Computed values

With DFT (r2SCAN), we obtain for a CuAu-ordered CuInS2(112) slab (#115) (outermost layer S, subsurface CuIn) a tensile surface stress averaged over directions of 0.1 N/m.